DFT results

Ag2CaSiSe2S2 [C2] was studied in optB86b-vdW, where its energy of mixing ΔE_mix (reference states: CaAg2SiSe4 and CaAg2SiS4, both in space group I222) equals 5.619 meV per atom.